Simulation summary

Q: What does r²SCAN+DMFT at 600 K with a fixed double counting give for Ti8AlC4 [I4/m]?
A: The spectral weight on magnetic ions normalised to the total at the poorer edge of the DMFT energy gap, assigned 0 if there is no gap or a broad band sets it is 0.00 %.